With r2SCAN, we obtain for TaNiBe (space group Imma) a density of 11.49 g/cm³, an energy above competing phases of 90 meV/atom, a cohesive energy of 5.75 eV/atom and a states at Fermi level of 0.75 per eV per atom.
Calculations on tetragonal SrNi4Si4 (space group No. 87) with r2SCAN yield a density of 5.50 g/cm³, an energy above competing phases of 41 meV/atom, a cohesive energy of 4.84 eV/atom and a states at Fermi level of 0.33 per eV per atom.
With r²SCAN+rVV10, we obtain for orthorhombic BaCu2Se2 (space group No. 62) a density of 6.59 g/cm³, an energy above competing phases of -6 meV/atom and a cohesive energy of 4.24 eV/atom.
With r²SCAN+U, we obtain for triclinic FeHfF6 (space group No. 2) a density of 4.75 g/cm³ and an energy above competing phases of 15 meV/atom.
With vdW-DF-cx, we obtain for tetragonal LaBiOS2 a density of 6.35 g/cm³ and an energy above competing phases of 3 meV/atom.
Calculations on monoclinic AgMo3O6(PO4)2 (space group No. 11) with r²SCAN+U yield a density of 4.41 g/cm³ and an energy above competing phases of 4 meV/atom.
With r2SCAN, we obtain for monoclinic Fe3Si2 (space group No. 12) a density of 7.16 g/cm³, an energy above competing phases of 18 meV/atom, a cohesive energy of 4.89 eV/atom and a states at Fermi level of 0.17 per eV per atom.
With r2SCAN, we obtain for trigonal YRu2O6 (space group No. 162) a density of 5.78 g/cm³, an energy above competing phases of 41 meV/atom and a cohesive energy of 5.64 eV/atom.